Computed values

Task: estimate the r2SCAN+U result for B₂CoCuO₅ (space group P4₂/mcm, no. 132).
Answer: mass per unit volume 3.26 g/cc and energy above the lowest-energy combination of other phases 223 meV/atom

Task: estimate the DFT (r2SCAN) result for the (102) surface of iron thorium nitride FeThN₂ (space group P4/mmm, no. 123).
Answer: γ_surf 1.8 J m⁻²

Task: estimate the r2SCAN+U result for the aluminum vanadium oxide Al₂V₃O₆ (space group C2/m, no. 12) (remark: the magnetic order is undecided).
Answer: magnetic moment per atom 0.0 μB per atom

Task: estimate the DFT (r2SCAN) result for Ag₄O₅Te (space group I4/m, no. 87).
Answer: ΔHf -0.5 eV atom⁻¹

Q: What does the RPA on the volume (on r2SCAN's orbitals) give for H₄O₄OsTh₃ (space group P4/mmm, no. 123)?
A: The RPA atomic volume is 11.92 Å³ per atom.

Task: estimate the DFT (r2SCAN) result for Cu₂O₃Si (space group I4/mmm, no. 139).
Answer: mass per unit volume 3.51 g/cc, energy above the lowest-energy combination of other phases 154 meV/atom and crystal binding energy relative to isolated atoms 5.11 eV atom⁻¹

Task: estimate the r2SCAN+U result for Cu₃HgMnO₆Sb (space group P1, no. 1).
Answer: shear modulus G 28 GPa and modulus of elasticity in tension 75 GPa

Task: estimate the DFT (r2SCAN) result for LaMn₂NP (space group Cmcm, no. 63).
Answer: magnetization μ_0M (r2SCAN) 0.00 T

Task: estimate the DFT (r2SCAN) result for intermetallic Cs₂ScInSn₃ (space group Pnma, no. 62).
Answer: mean atomic volume 56 Å³ per atom

Q: What does DFT (r2SCAN) give for the magnesium vanadium sulfide Mg₂V₃S₅ (space group P-3m1, no. 164)?
A: The shear modulus G is 62 GPa and the modulus of elasticity in tension is 151 GPa.

Q: What does hybrid DFT (HSE06) give for TaNb3N6 (space group Pmc21)?
A: The computed bandgap energy is 0.0 eV.

Task: estimate the DFT (r2SCAN) result for TaVB2C (space group P3m1).
Answer: mass per unit volume 9.57 g/cc, crystal binding energy relative to isolated atoms 7.18 eV atom⁻¹ and DOS at the Fermi level 0.134 per eV per atom

Task: estimate the HSE06 fit to orders result for Cr₂SSe₂ (space group Pbcn, no. 60) (transition: Curie).
Answer: TC^MFA (HSE06 total-energy mapping) 446 K, HSE06 Weiss constant from a fit to ordered spin states 446 K, spin-wave bandwidth (HSE06, total-energy mapping) 109 meV and Dsw (HSE06 energy mapping) 218 meV Å²

Q: What does DFT (r2SCAN) give for W2MoN5 (space group Cm)?
A: The mass per unit volume is 10.77 g/cc, the crystal binding energy relative to isolated atoms is 6.19 eV atom⁻¹ and the DOS at the Fermi level is 0.01 per eV per atom.

Q: What does DFT (r2SCAN) give for BaGeO2 (space group Pbcm)?
A: The mass per unit volume is 5.35 g/cc.

Q: What does r2SCAN+rVV10 give for the ruthenium arsenide Ru₃As₂ (space group P2₁/m, no. 11)?
A: The ΔHf is -0.1 eV atom⁻¹.